Computed values

Crystal & Space group & Case & Theory & Formation energy [eV/atom] \\
\hline
HfMo2O8 & P-3m1, trigonal & 2D form, 1-layer & r2SCAN+rVV10 & -2.54 \\
PbZrO3 & R3c & - & BEEF-vdW & -2.57 \\